{"formula": "Ag₃FeV₂O₈", "sg": "C2/c", "case": "at T = 300 K", "xc": "r²SCAN+U", "lattice thermal conductivity κL in the a direction [W/mK]": 1.1, "lattice thermal conductivity along the b axis [W/mK]": 0.95, "κL along c [W/mK]": 0.79}
{"formula": "TiCu₂", "sg": "Cmcm", "case": "at T = 300 K", "xc": "r²SCAN", "remark": "metallic, and in good metals electrons carry most of the heat; the lattice part leaves out scattering by electrons, so may be too high", "lattice thermal conductivity κL in the a direction [W/mK]": 8.9, "lattice thermal conductivity along the b axis [W/mK]": 8.6, "κL along c [W/mK]": 7.7}